First-principles data

Within r2SCAN+rVV10, the reaction C4H10O3P* + H* → BuPO3H2 at a full inhibitor layer of butylphosphonic acid (bound by BuPO3H2 + OH* → PC4H10O3* + H2O; 3.4 per nm²) on a-SiO2 (4.1 OH/nm²) (1.45 nm² periodic slab model) (remark: one patch of a glass that a learned potential made; the slab has a lower form) is found to have a partial charge of the reacting Si atom at the transition state from Bader analysis of 3.32 e and a partial charge of the reacting H atom at the transition state from Bader analysis of 0.67 e.

Within harmonic transition-state theory on RPBE//rev-vdW-DF2, scission of chemisorbed Si3H8 into adsorbed SiH3SiH2 and adsorbed SiH3 on CsCl-type RuSi(110) with Ru/Si termination (remark: a bond is so stretched that an adsorbate may be little more than its pieces; the barrier may be too low, as DFT didn't follow the whole path; it probably has a faster way to split) is found to have a log10 of the reverse rate constant in s⁻¹ at 300 °C, per site at unit coverages of 2.8.

Within DFT-r2SCAN, an O atom (bonded to 2 Ga and 1 Zn; 3.72 Å from the defect) at an O vacancy holding two H (charge +2; as one H on metal and a hydroxyl; the missing O was bonded to 2 In and 1 Zn; nearest metals In at 2.1 Å, In at 2.1 Å, Zn at 2.6 Å, Zn at 3.6 Å and Zn at 3.6 Å) in low-density amorphous InGaZnO4 (5.53 g/cm³) (remark: not checked against measurements; a learned potential made the glass; without the cell's charged background, about 0.2 eV higher per unit of positive charge; with the core hole its sign may differ) is found to have a ΔE_B(O 1s, initial state) with respect to the pristine-film O average of 0.54 eV and a ΔE_B(O 1s, initial state) with respect to the same site in the defect-free cell of 0.20 eV.

A Fe dopant on a B site in zinc-blende BP [F-43m, No. 216] was studied in DFT-r2SCAN, where its Bader charge on Fe for defect charge state q = +1 equals 0.32 e and its Bader charge on Fe for defect charge state q = 0 equals 0.30 e.

An I atom (in HfI3; bonded to Hf; accepting 2 H bonds from O; one of 3 alike) of the adsorbed product of the step O-H* + HfI4 → O-HfI3* + HI on hydroxylated α-Al2O3(0001), with 15.3 bridging OH per nm² (coverage 0.73 per nm²) was studied in HSE06 ΔSCF on r2SCAN+rVV10 geometries (remark: not checked against measurements; the product may have lower forms), where its I 3d5/2 binding energy minus that of I bonded to Hf in gaseous HfI4 equals -3.09 eV.

Within r2SCAN-D4/SMD//B3LYP-D4, the aqueous cleavage of the Si-O bond of Si(CH3)3-OSi(OH)3 (a cluster model of a silylated oxide or low-k film) by water (helped by NH4⁺) (3 additional explicit water molecules, 1 M etchant, direct pathway without adduct formation) (remark: this method missed its lab check; the change with temperature is unreliable) is found to have a log10 of the Eyring rate constant per bond (s⁻¹) at 80 °C and 1 M etchant of -7.1.

splitting of chemisorbed SiHF3 into adsorbed SiF3 and a hydrogen adatom on Si-terminated C54-type TiSi2(111) was studied in r2SCAN+rVV10//rev-vdW-DF2 (remark: not checked against measurements; a pose with a barely broken bond is lower), where its reaction energy E_rxn, non-interacting separate adsorbates equals -0.55 eV.

Within harmonic transition-state theory on optB88-vdW//rev-vdW-DF2, hydrogen transfer from adsorbed Ta(NH3)F3 to the N-terminated ε-TaN(10-11) surface to form adsorbed Ta(NH2)F3 (remark: the same calculation in rev-vdW-DF2 missed its lab check on barriers) is found to have a log10(k_1/s⁻¹), forward step, T = 200 °C of 6.4, a log10(k_1/s⁻¹), forward step, T = 300 °C of 7.5, a log10(k_1/s⁻¹), forward step, T = 400 °C of 8.3 and a log10 of the reverse rate constant in s⁻¹ at 300 °C, per site at unit coverages of -7.2.

Within r2SCAN+rVV10, a surface Ru atom (bonded to 6 Al and 4 Ru, and to S of the adsorbate; 0.2 Å above the adsorbate-free surface's top heavy atom) beside reacted SF6 (split into F3S (on Ru), 2 × F (on Al and Ru) and F (on Al)) on clean RuAl(110) slab (areal coverage of 1.00 per square nanometer) (remark: other products may be lower) is found to have a shortest Ru-Al bond distance of 2.54 Å, a max. Ru-Al bond distance of 2.75 Å, a smallest bond length d(Ru–Ru) of 3.02 Å, a longest Ru–Ru bond length of 3.14 Å and a Ru(surface)-S(adsorbate) bond distance of 2.01 Å.

the reaction Ti(N(CH3)2)2(NH2)(Cp)* + H* → Ti(N(CH3)2)(NH2)(Cp)* + HN(CH3)2* on N/Ti-terminated TiN(100) was studied in optB88-vdW//rev-vdW-DF2 (remark: the same calculation in rev-vdW-DF2 missed its lab check), where its activation energy E_a (reference: reactants adsorbed separately) equals 1.17 eV.

The reaction APTES → SiC9H23NO3* (in which the surface's N-Si bond parts; APTES = (3-aminopropyl)triethoxysilane) on amorphous Si3N4 with 4.3 NH2 and 4.3 NH per nm² (1.16 nm² cell) was studied in r2SCAN+rVV10 (remark: not checked against measurements; its edge-sharing tetrahedra may be unusually reactive; one patch of a glass that a learned potential made; other bonds change too; the slab has a lower form), where its ΔE_rxn (separated reactants → adsorbed products, surface annealed) equals -1.69 eV.

MoOF3(a) → MoOF2(a) + F(a) on the Mo(111) facet was studied in harmonic transition-state theory on rev-vdW-DF2 (remark: this method missed its lab check on barriers; no saddle was found on the path), where its log10 of the reverse rate constant in s⁻¹ at 300 °C, per site at unit coverages equals 8.1.

Within ωB97M-V/SMD//B3LYP-D4, the aqueous-phase hydrolysis of the Si-O linkage by water in the Si(OH)3-OSi(OH)3 cluster representing SiO2 (1 further explicit water, in pure water, associative path) (remark: this method missed its lab check) is found to have a gas-phase electronic energy term in the Gibbs free energy barrier ΔG‡ at 25 °C of 40.1 kJ mol⁻¹, a continuum solvation contribution to the Gibbs energy of activation at 25 °C of 5.1 kJ mol⁻¹, a zero-point energy contribution to the Gibbs free energy of activation at 25 °C of 14.4 kJ mol⁻¹, a thermal enthalpy contribution to the Gibbs free energy of activation at 25 °C of -10.1 kJ mol⁻¹ and a contribution of the entropy of activation to ΔG‡ at 25 °C (−TΔS‡) of 58.4 kJ mol⁻¹.

The vacancy-Al pair (Va_O–Al_Zr) in monoclinic HfZrO4 [Pc, No. 7] (polar orthorhombic phase, Hf and Zr in alternate (001) planes, charge -1, on the O site with 2 Hf at 2.12 to 2.24 Å and 2 Zr at 2.15 to 2.26 Å, atom: Al with 6 O at 1.90 to 2.13 Å, part of the defect) was studied in PBEsol ΔSCF on r2SCAN geometries (remark: such values missed their lab check, which had only other elements), where its Al 2p core-level binding energy shift relative to substitutional Al on the Hf site in charge state -1 equals -0.23 eV.

gaseous Zr(NH2)3(NMe2) (name: triamido(dimethylamido)zirconium) was studied in ωB97M-V//ωB97X-D3(BJ), where its change in cation energy upon geometry optimization from the neutral structure equals -0.92 eV.

Within ωB97M-V//ωB97X-D3(BJ), the gas-phase dissociation Al(CH2Ph)Cl2⁺ → AlCl2⁺ + CH2Ph (remark: not checked against measurements) is found to have a dissociation energy at 0 K of 2.59 eV.

Within ωB97M-V//ωB97X-D3(BJ), the loss of I⁻ from SiH2I on gas-phase electron attachment to leave neutral SiH2 (remark: not checked against measurements) is found to have a thermochemical onset at 0 K of -0.83 eV.

Within r2SCAN on r2SCAN+rVV10 geometries, a surface Hf atom (bonded to 6 O, and to F of the adsorbate; 1.7 Å below the adsorbate-free surface's top heavy atom; one of 2 alike) beside reacted ClF3 (split into ClF2 (on Hf) and F (on Hf)) on hydroxylated m-HfO2(-111) with terminal and bridging OH coverages of 2.3 and 2.3 nm⁻² (areal coverage of 0.76 per square nanometer) (remark: other products may be lower) is found to have a Hf Bader charge (ground state) of 2.70 e, a Bader charge on core-ionised Hf, counting the hole's positive charge of 2.86 e and a spread of the Hf 4f7/2 initial-state shifts across like atoms (highest minus lowest) of 0.23 eV.

SiH2F2 adspecies on the Si termination of tetragonal MoSi2(112) was studied in detailed balance with unit sticking on rev-vdW-DF2 (remark: this method missed its lab check on binding energies), where its log₁₀ of the desorption rate coefficient in s⁻¹ at 200 °C equals 12.9, its log₁₀ of the desorption rate coefficient in s⁻¹ at 300 °C equals 13.2 and its log₁₀ of the desorption rate coefficient in s⁻¹ at 400 °C equals 13.3.

the gas-phase dissociative electron attachment e⁻ + SiH2(OSiMe3) → SiH2 + OSiMe3⁻ was studied in ωB97M-V//ωB97X-D3(BJ) (remark: not checked against measurements), where its thermochemical onset at 0 K equals 1.46 eV.

Within DFT-HSE06, silicon substituted for carbon near the interface of SiO2 with the (11-20) face of 4H-SiC (4-fold Si-coordinated site in 4H-SiC, 6.8 Å away from interface 2) (remark: one site in one model; this method missed its lab check) is found to have a vertical transition level for charge +1 to 0 above the VBM of 4H-SiC of 0.65 eV, a relaxation energy after the vertical transition from charge +1 to 0 of 0.38 eV, a vertical transition level for charge 0 to +1 above the VBM of 4H-SiC of -0.03 eV, a relaxation energy after the vertical transition from charge 0 to +1 of 0.30 eV and a ΔQ between the relaxed geometries of charge states +1 and 0 of 0.9 amu^½ Å.

Within ωB97M-V/SMD//B3LYP-D4 with no outer waters, [CrF2(OH)3(H2O)]²⁻(aq) (S = 3/2 state in an octahedral environment) is found to have an E(HOMO) of -8.640 eV, a lowest unoccupied MO energy (orbital may be spatially diffuse) of 0.855 eV, a solvation free energy (continuum model) of -989.9 kJ mol⁻¹ and a dipole moment relative to the centre of mass of 8.45 D.

Within LAK + Boltzmann transport with a constant mean free path, tetragonal RbAg5Se3 [P4/nbm, No. 125] (cell and coordinates from the r²SCAN meta-GGA) (remark: the same calculation in r2SCAN missed its lab check; its Fermi surface is small, so slight doping could change this greatly; a component's sign depends on the scattering that is assumed; so anisotropic that a polycrystal's value can lie far from the mean) is found to have a normal Hall coefficient at 295 K (low field along a, negative for n-type conduction) of -1890 ×10⁻¹⁰ m³/C, an ordinary weak-field Hall coefficient at 295 K with the field along the c axis (negative for electron-like carriers) of -824 ×10⁻¹⁰ m³/C and an orientation-averaged normal Hall coefficient at 295 K (low field, negative for n-type conduction) of -1530 ×10⁻¹⁰ m³/C.

H2S at the mono-F-terminated Si(111) surface, one F per topmost Si (coverage 0.87 × 10¹⁴ cm⁻², molecular state) was studied in RPA@PBEsol//r2SCAN+rVV10 (remark: not checked against measurements; an idealized termination), where its electronic adsorption energy ΔE_ads, exothermic negative equals -0.05 eV.